Simulation summary

At the HSE06 level, Cs4RuO4 [C2/m] shows an atomic volume of 25.1 Å^3/atom.
At the HSEsol level, In substituting for Au (6-fold site) in YPdAu4 [R3m] (1 in 16) shows a DOS near EF (about ±0.4 eV) of 0.367 states/eV per atom.
At the optB88-vdW level, the FeSrB (1 0 0) surface [No. 129] (d_slab = 3.7 Å) shows a work function of 2.96 eV.
At the PBEsol level, AgCu₃Si₂Se₆ [No. 1] shows a formation energy referenced to the Cm phases of Cu₂SiSe₃ and Ag₂SiSe₃ of 5.564 meV per atom.
At the r²SCAN level, the SnZnCa (1 1 0) surface [No. 216] (d_slab = 7.0 Å) shows an average nearest-neighbor distance of 2.789 Å, a separation of the film's two opposite outermost atomic planes of 6.071 Å and a smallest interatomic separation of 2.579 Å.
At the PBEsol level, Ti5O [C2/c] shows a DOS near EF (about ±0.4 eV) of 0.863 states/eV per atom.
According to rVV10, neutral aluminum on the platinum site in Al₄Pt₂Co [No. 166] (28-atom supercell) has a DOS near EF (about ±0.4 eV) of 0.358 states/eV per atom.
At the PBEsol level, Ti₇HfC₂N₂ [No. 25] shows a DOS near EF (about ±0.4 eV) of 0.582 states/eV per atom.
According to N12, substitutional aluminum on the gallium site in GaCu₂LaGe [No. 129] (with 25% aluminum) has a DOS near EF (about ±0.4 eV) of 0.443 states/eV per atom.
At the HSE06 level, neutral arsenic on the phosphorus site (site 4 of 4) in AlIn₆P₄As₃ [No. 8] (42-atom supercell) shows a calculated largest gap near EF of 0.976 eV and a calculated energy gap between occupied and unoccupied states of 0.976 eV.
At the PBEsol level, CuIrO₄ [No. 109] shows an atomic volume of 10.1 Å^3/atom.
According to HSE06, the ZnCr₄V₅ (1 1 0) surface [No. 123] (d_slab = 6.2 Å) has a work function of 4.94 eV.
At the HSE12s level, Al₃Ga₂InSbP₅ [No. 146] (remark: doubtful: it includes the strain energy of another functional's geometry) shows a formation energy referenced to the R3 phases of InGa₂Al₃Sb₆ and InGa₂Al₃P₆ of 33.28 meV per atom.
According to MS-B86bl, LuScS2Br2 [Pmm2] has a me* of 1.74 m_0.
At the r²SCAN level, the In₂Rh₃Mg (101̄0) surface [No. 164] (d_slab = 7.7 Å) (remark: doubtful: the k-mesh, or the interpolation on it, may be too coarse) shows a work function of 4.35 eV.
According to DSH, Bi₃AsS₆ [No. 36] has a calculated largest gap near EF of 2.018 eV and a calculated energy gap between occupied and unoccupied states of 2.018 eV.
At the r²SCAN level, neutral nitrogen at an interstitial site in Ag₃Pt₂Sc₃ [No. 157] (24-atom supercell) shows a greatest distance moved by any host atom of 0.599 Å.
At the r²SCAN level, the (100) surface of Cu5Zn2Al [I4/mmm] (7.4 Å film) shows an E_surf of 1.60 J m-2.
According to r²SCAN, substitutional niobium on the molybdenum site in Mo₃Ni₂O₈ [No. 186] (1/6 substitution) (remark: doubtful: the cells may differ in a second way, such as a distortion that only some of them made, so their differences needn't come from the stated change) has a net magnetic moment of the simulation cell (spin only) of 9 Bohr magnetons.
According to r²SCAN, Hf substituting for Sc (site 2 of 2) in Sc2TiVO6 [R3] (25% Hf) (remark: not the ground state) has a lattice parameter along the a axis of 5.230 Å, a lattice parameter c of 14.14 Å, a ⟨d⟩ from the doped site to its 6 NNs of 2.102 Å and a ΔV_atom/V_atom of 1.863 %.
According to PET-OMAD-S (machine-learned potential), LaRhAgGa2 [P4/nmm] (remark: without LO-TO splitting) has a highest Γ-point phonon frequency of 237 cm⁻¹.
At the optPBE-vdW level, a sheet of CrPO₅ [No. 85] (2-layer stack) shows a cleaving energy of 0.44 J m-2.
At the PET-OMat-S (machine-learned potential) level, La2Pd6Al [R-3m] shows a formation energy per atom of -0.88 eV atom⁻¹.
At the HSE06 level, the Al₃InP₃Sb (112̄0) surface [No. 160] (d_slab = 4.1 Å) shows a calculated lowest direct band-gap energy E_dir of 2.640 eV.